We ran the filling of voids (a learned potential's choice of filling) on MgNi4O8 [R3m, rhombohedral] (element: Li) and found that its number of Li atoms inserted per formula unit is 1.